DFT results

B_Si substitutional defect at the coincidence-site interface of B20-type CoSi(001) and N-terminated TiN(111), solute at its lowest-energy site, one per 1.15 nm², with TiN strained 1.5% and -2.4% to fit a 6:15 surface-cell match at 0° rotation; DFT-r2SCAN (remark: an idealized interface, with no sites tried inside the TiN; r2SCAN probably overstates its magnetism; may not be fully relaxed; the host has moments that may be an artifact; the interface was relaxed in a higher electronic state); solute-to-nearest-N distance for the B solute: 1.38 Å; Bader partial charge of the B impurity atom: 0.58 e; atomic volume of the B solute (Voronoi): 10.5 Å³